{"formula": "CuCrTaS4", "sg": "Imma, No. 74", "xc": "r2SCAN meta-GGA", "elastic modulus c11 [GPa]": 166, "elastic modulus c12 [GPa]": 68.3, "elastic modulus c13 [GPa]": 70.9, "elastic modulus c22 [GPa]": 168, "elastic modulus c23 [GPa]": 80.2, "elastic modulus c33 [GPa]": 149}
{"formula": "Sc2Rh3Al", "sg": "P4/mmm, No. 123", "xc": "r2SCAN meta-GGA", "CIELAB lightness L*": 74, "CIELAB a*": 0.00, "b*": 14, "C* (CIELAB color)": 14}
{"formula": "Sr2PdCu3As4", "sg": "P-4m2, No. 115", "xc": "r2SCAN meta-GGA", "ΔEf [eV/atom]": -0.65}
{"formula": "AuIrS2", "sg": "R-3m, No. 166", "xc": "r2SCAN meta-GGA", "dNN(Au–S) [Å]": 2.30, "dNN(Ir–S) [Å]": 2.37}
{"formula": "Zr6FeP2", "sg": "P-62m", "xc": "r2SCAN meta-GGA", "remark": "metallic, and in good metals electrons carry most of the heat", "Pugh's ratio B/G": 1.93, "longitudinal sound velocity vL [km s⁻¹]": 5.68, "S-wave velocity VS [km s⁻¹]": 3.14, "Debye velocity [km s⁻¹]": 3.50, "ΘD [K]": 392, "amorphous limit of the lattice thermal conductivity [W/(m·K)]": 0.94}
{"formula": "NiMnI4", "sg": "R-3m", "xc": "r2SCAN+U+rVV10", "energy above hull (E_hull) [meV per atom]": 9, "density ρ [g/cm^3]": 5.40, "formation energy per atom including spin-orbit coupling [eV/atom]": -0.539}
{"formula": "CaMgCu4", "sg": "F-43m, No. 216", "xc": "r2SCAN meta-GGA", "volume-specific absorption cross-section σ_abs/V of a small sphere in H₂O (400–700 nm) [μm²/μm³]": 28, "volume-specific absorption cross-section σ_abs/V of a small sphere in H₂O (700–1350 nm) [μm²/μm³]": 3.8}
{"formula": "V5B2S", "sg": "I4/mcm, No. 140", "xc": "r2SCAN meta-GGA", "shear modulus G [GPa]": 191, "Young's modulus E [GPa]": 456, "ν": 0.20, "density ρ [g/cm^3]": 6.04, "hydrostatic bulk modulus [GPa]": 250, "universal anisotropy index A^U": 0.03}